Within HSE06, an O vacancy holding one H in amorphous In-Ga oxide (In:Ga = 1:1) (mean over 8 sites with 1 In + 2 Ga around the site) (remark: a learned potential made the glass; not checked against measurements; leaves out levels buried in the valence band; some of its traps are shallow in r2SCAN, and may ionise in a larger cell) is found to have an Ed − EC (filled KS defect level), q = -1 of -1.12 eV. Within r²SCAN, V_O containing one H in amorphous In_3Ga_1Zn_2O_x (averaged over sites) (remark: a learned potential made the glass; not checked against measurements; leaves out levels buried in the valence band, so may be too shallow; some of its traps are shallow in r2SCAN, and may ionise in a larger cell) is found to have an Ed − EC (filled KS defect level), q = -1 of -0.05 eV.